First-principles data

[RPBE ΔSCF on r2SCAN+rVV10 geometries] clean TiN(100), C atom (bonded to 3 H and F) of intact adsorbed CH3F, coverage 0.86 × 10¹⁴ cm⁻² (remark: not checked against measurements; the hole is probably overscreened in this small cell): ΔBE(C 1s) vs. C bonded to 3 H and F in CH3F(g) (adsorbate-free surface work function added) = -2.92 eV
[r2SCAN ΔSCF on r2SCAN+rVV10 geometries] pristine rutile TiO2(110), C atom (in C6H14N; bonded to 3 H and C; one of 4 alike) of the adsorbed product of the step SiH3(NiPr2) → SiH3* + NiPr2*, coverage 0.87 × 10¹⁴ cm⁻² (remark: not checked against measurements; the product may have lower forms): ΔBE(C 1s) vs. C bonded to 3 H and C in SiH3(NiPr2)(g) = -0.36 eV, initial-state contribution to the C 1s core-level shift relative to C bonded to 3 H and C in gas-phase SiH3(NiPr2) = 0.99 eV, C 1s final-state shift vs. C with 3 H and one C as nearest neighbors in SiH3(NiPr2) vapor = -1.35 eV
[HSE06 ΔSCF on r2SCAN+rVV10 geometries] hydrogen-passivated Ge(111) surface with one H per outermost Ge atom, C atom (in C6H18HfN3; bonded to 3 H and N; one of 6 alike) of the adsorbed product of the step Ge-H* + Hf(NMe2)4 → Ge-Hf(NMe2)3* + HNMe2, coverage 0.80 × 10¹⁴ cm⁻² (remark: not checked against measurements; the product may have lower forms): core-level C 1s binding-energy shift relative to C bonded to 3 H and N in gaseous Hf(NMe2)4, a mean over 8 such atoms = -0.16 eV
[PBEsol ΔSCF on r2SCAN geometries] 2H-MoS2, P replacing S next to C replacing S, 2H polytype, at the measured lattice, charge -1, atom: C with 3 Mo at 2.01 Å and 1 P at 2.10 Å, part of the defect (remark: such values missed their lab check): C 1s core-level shift with respect to C_S in the -2 charge state = 1.66 eV